Simulation summary

crystal; symmetry; method; net spin moment [μB per atom]
MgBe2(PO4)2; P-31c, trigonal; DFT-r2SCAN; 0.00
AlGe2AsO8; Cmmm, orthorhombic; DFT-r2SCAN; 0.00